trigonal WMo3S3Se5 in P3m1, No. 156 (+1.5% shear deformation between [0001] and [1-100]) was studied in PET-MAD-S 1.6+D3(BJ) (machine-learned potential), where its energy difference ΔE with respect to the unstrained lattice equals 0.203 meV atom⁻¹ and its shear stress component equals 0.236 GPa.

Within GGA-PBE, Sc4InN5 in Immm (-0.8% biaxial strain in the (010) plane) is found to have an energy difference ΔE with respect to the unstrained lattice of 2.083 meV atom⁻¹ and an avg. in-plane stress (+ = tension) of -3.230 GPa.